First-principles data

Compound & Symmetry & Method & Plasma frequency [eV] & Rms Fermi velocity [×10⁵ m/s] & Resistivity times mean free path [×10⁻¹⁶ Ω m²] & Lowest plasma frequency [eV] & Highest plasma frequency [eV] & Resistivity times mean free path along best axis [×10⁻¹⁶ Ω m²] \\
\hline
Ga$_{3}$YCa & Cmcm & r²SCAN & 3.40 & 4.96 & 22.3 & 1.89 & 4.01 & 16.7 \\
Pd$_{2}$Ni$_{2}$La$_{3}$Si$_{4}$ & Immm & r²SCAN & 3.46 & 3.78 & 16.5 & 3.15 & 3.67 & 14.3 \\